{"compound": "ordered MoSe1.5Te0.5", "space_group": "P-6m2, hexagonal", "system": "P3m1 chemical order, 15% hetero-pairs", "method": "DFT (LDA)", "remark": "doubtful: the gap is so narrow that the bands may be inverted", "harmonic mean of the directional hole effective masses [mₑ]": 1.083}
{"compound": "Pb2TeSeO6", "space_group": "Pm, monoclinic", "method": "PBE0@PBE", "computed lowest direct bandgap [eV]": 4.308}
{"compound": "ScInH2F2", "space_group": "R3m, rhombohedral", "method": "vdW-DF-cx", "harmonic mean of the directional hole effective masses [mₑ]": 0.642}
{"compound": "WTi3O8", "space_group": "P2/m, monoclinic", "system": "P = 2.5 GPa", "method": "DFT (PBEsol)", "lattice parameter a [Å]": 4.659, "b lattice parameter [Å]": 2.896, "length of lattice vector c [Å]": 9.301, "volumetric mass density [g/cc]": 6.027, "nearest-neighbor distance averaged over all atoms [Å]": 1.934, "minimum first-shell distance around Ti [Å]": 1.903}
{"compound": "Li2PbSn", "space_group": "P4/mmm, tetragonal", "system": "[110] axis strained uniaxially by -1.5%", "method": "vdW-DF-cx", "lowest zone-centre optic mode frequency (negative when imaginary) [cm^-1]": 35.47}
{"compound": "Zn3S2Se", "space_group": "P3m1", "system": "+2.4% biaxial strain in the (11-20) plane, other dimensions held", "method": "DFT (LDA)", "computed lowest direct bandgap [eV]": 0.905}
{"compound": "Ta2WCN2", "space_group": "Pm, monoclinic", "method": "DFT (r2SCAN)", "remark": "doubtful: it includes the strain energy of another functional's geometry", "formation energy from the elements [eV/atom]": -0.77}
{"compound": "ordered Hf0.5Zr0.5Ni3", "space_group": "P-6m2, hexagonal", "system": "[11-20] axis strained uniaxially by +1%", "method": "DFT (PBE)", "volume [Å³/atom]": 13.1}
{"compound": "VTi3Si3Ge", "space_group": "Pm, monoclinic", "method": "PET-OMat-S (machine-learned potential)", "formation energy from the elements [eV/atom]": -0.61}
{"compound": "Nb2Cu3Ag", "space_group": "R-3m, rhombohedral", "method": "PET-OMat-S (machine-learned potential)", "C44 [GPa]": 61.19, "Poisson's ratio (Hill)": 0.341, "longitudinal wave velocity of the polycrystalline aggregate [km/s]": 4.942, "transverse sound velocity v_t of the polycrystalline aggregate [km/s]": 2.425, "Debye temperature from elastic constants [K]": 329.1}
{"compound": "Ga2AlSbAs2", "space_group": "Cm, monoclinic", "method": "SCAN", "CBM effective mass [mₑ]": 0.06}
{"compound": "ordered SnGe1.5Si0.5N4", "space_group": "Cm, monoclinic", "method": "DFT (PBEsol)", "harmonic mean of the directional hole effective masses [mₑ]": 0.843}
{"compound": "Rb2ZrF6", "space_group": "P-3m1, trigonal", "method": "HSE03", "computed electronic band gap [eV]": 8.71}
{"compound": "ordered Sn1.5Ge1.5N4", "space_group": "R3, rhombohedral", "method": "vdW-DF-C09", "computed electronic band gap [eV]": 0.81}
{"compound": "HfZrTiN3", "space_group": "Imm2, orthorhombic", "system": "[100] axis strained uniaxially by +0.75%", "method": "DFT (PBEsol)", "volume [Å³/atom]": 10.9}
{"compound": "ordered Sn0.25Si0.25Ge0.5", "space_group": "P31m, trigonal", "system": "(0001) biaxial strain, ε = +1.5%", "method": "GFN1-xTB (tight binding)", "volume [Å³/atom]": 26.1}
{"compound": "NiCu", "space_group": "P-6m2, hexagonal", "method": "DFT (PBE)", "remark": "doubtful", "electronic density of states near the Fermi level (within about 0.2 eV) [states/eV per atom]": 1.246}
{"compound": "YCd4SbO4", "space_group": "P4/mmm", "method": "hybrid DFT (HSE06)", "computed lowest direct bandgap [eV]": 0.584}
{"compound": "PbZrO2Se", "space_group": "P4/mmm, tetragonal", "system": "P = 10 GPa", "method": "DFT (PBE)", "lowest zone-centre optic mode frequency (negative when imaginary) [cm^-1]": -174.7}
{"compound": "VHfS2Se2", "system": "nanosheet, strained +1.5% along both in-plane axes", "method": "DFT (PBE)", "remark": "doubtful", "electronic density of states near the Fermi level (within about 0.2 eV) [states/eV per atom]": 0.514, "maximum local spin moment [μ_B]": 1.183, "E(ε) − E(0) [meV per atom]": 3.679, "mean in-plane 2D stress (positive = tensile) [N/m]": 1.110}
{"compound": "MoO3-II", "method": "DFT (r2SCAN)", "remark": "doubtful: it includes the strain energy of another functional's geometry", "ΔE relative to Pnma [meV per atom]": 0.05}
{"compound": "HfSnTe4", "space_group": "I-4, tetragonal", "system": "(001) biaxial strain, ε = +2.4%", "method": "DFT (PBE)", "lattice parameter a [Å]": 6.639, "length of lattice vector c [Å]": 11.42, "volumetric mass density [g/cc]": 5.329, "nearest-neighbor distance averaged over all atoms [Å]": 2.761, "minimum first-shell distance around Te [Å]": 2.752, "maximum distance from Te to its first-shell neighbors [Å]": 2.808}
{"compound": "Nb2S5", "space_group": "I4/mmm, tetragonal", "method": "MACE-MPA-0 (machine-learned potential)", "C44 [GPa]": 4.42}
{"compound": "HfTaSi", "space_group": "Pnma, orthorhombic", "method": "AM05", "volume [Å³/atom]": 17.2}
{"compound": "TiScAl2O6", "space_group": "R3, rhombohedral", "method": "SevenNet-0 (machine-learned potential)", "G_H [GPa]": 80.60, "E_VRH [GPa]": 211.1, "C11 [GPa]": 326.5, "C12 [GPa]": 167.5, "C13 [GPa]": 115.8, "C33 [GPa]": 247.0}
{"compound": "ReSSe", "space_group": "R3m", "system": "on the lattice of HfSSe", "method": "DFT (LDA)", "electronic density of states near the Fermi level (within about 0.2 eV) [states/eV per atom]": 0.561, "mean Fermi velocity ⟨v_F⟩ [10⁵ m/s]": 3.362}
{"compound": "GaBP2", "space_group": "P-4m2", "system": "-1% biaxial strain in the (001) plane", "method": "GW (G0W0@PBE)", "computed electronic band gap [eV]": 0.98}
{"compound": "Co3Nb4O13", "space_group": "R3m", "method": "PBE+U", "total magnetic moment per atom [μB/atom]": 0.45}
{"compound": "HfTiSiGe", "space_group": "Pmm2", "system": "at 2 GPa", "method": "MACE-MPA-0 (machine-learned potential)", "remark": "doubtful", "volume [Å³/atom]": 16.6}
{"compound": "ordered AlP0.5As0.5", "space_group": "R3m, rhombohedral", "system": "P = 4 GPa", "method": "DFT (PBEsol)", "volume [Å³/atom]": 20.7}
{"compound": "Zr2Ta2WRe", "space_group": "C2/m, monoclinic", "method": "DFT (PBEsol)", "volumetric mass density [g/cc]": 13.58, "nearest-neighbor distance averaged over all atoms [Å]": 2.818, "lattice parameter a [Å]": 9.203, "b lattice parameter [Å]": 5.529, "length of lattice vector c [Å]": 5.308, "β (conventional cell) [°]": 124.1}
{"compound": "monoclinic HfO2", "space_group": "P21/c", "system": "-3% biaxial strain in the (100) plane", "method": "DFT (PBE)", "remark": "doubtful", "harmonic mean of the directional hole effective masses [mₑ]": 2.680}